compound; case; theory; remark; highest harmonic vibrational frequency of H [1/cm]; H Bader charge [e]
hydrogen interstitial defect in a-In-Ga-O, In/Ga = 1/2; one H–Ga bond (1.72 Å) and one H–In bond (2.11 Å), first O neighbour of H at 2.43 Å, defect in the -1 charge state; r²SCAN; "a learned potential made the glass; this method's wavenumbers just missed their lab check"; 1386; -0.50
single H trapped at an O vacancy in amorphous In–W–O with an In:W cation ratio of 5:1; charge q = -1, H threefold coordinated to In at 2.03, 2.09 and 2.32 Å, with its closest O 2.51 Å away; r²SCAN; "a learned potential made the glass; this method's wavenumbers just missed their lab check"; 1090; -0.54
hydrogen interstitial defect in a-In-Ta-O, In/Ta = 5/1; charge q = -1, H threefold coordinated to In at 1.72, 2.07 and 2.42 Å, with its closest O 2.20 Å away; r²SCAN; "a learned potential made the glass; this method's wavenumbers just missed their lab check"; 1759; -0.38
single H trapped at an O vacancy in amorphous Sn–Zn–O with an Sn:Zn cation ratio of 2:1; one H–Sn bond (1.81 Å) and one H–Zn bond (1.92 Å), first O neighbour of H at 2.56 Å, defect in the -1 charge state; r²SCAN; "a learned potential made the glass; this method's wavenumbers just missed their lab check"; 1500; -0.42
single H trapped at an O vacancy in amorphous In–Y–O with an In:Y cation ratio of 5:1; charge state -1, H bonded to two In atoms (1.86 and 1.89 Å), closest O 2.50 Å away from H; r²SCAN; "a learned potential made the glass; this method's wavenumbers just missed their lab check"; 1592; -0.47
single hydrogen atom at an oxygen vacancy site in a-SnO2; charge state -1, H bonded to two Sn atoms (1.79 and 2.11 Å), closest O 2.40 Å away from H; r²SCAN; "a learned potential made the glass; this method's wavenumbers just missed their lab check"; 1610; -0.43
V_O containing one H in amorphous In_3Hf_1Zn_2O_x; Q = +1, H coordination: 1 × Zn at 1.91 Å, 2 × In at 2.09, 2.17 Å, H to nearest O: 2.66 Å; r²SCAN; "a learned potential made the glass; this method's wavenumbers just missed their lab check"; 1037; -0.52
interstitial hydrogen in amorphous indium tin zinc oxide (In:Sn:Zn = 3:1:2); q = -1, H–Sn = 1.73 Å, nearest O at 2.28 Å from H; r²SCAN; "a learned potential made the glass; this method's wavenumbers just missed their lab check"; 1804; -0.35
an O vacancy holding one H in amorphous In-Hf oxide (In:Hf = 5:1); charge +1, with H bonded to In at 1.89 Å, In at 2.10 Å, and 2.59 Å from the nearest O; r²SCAN; "a learned potential made the glass; this method's wavenumbers just missed their lab check"; 1388; -0.50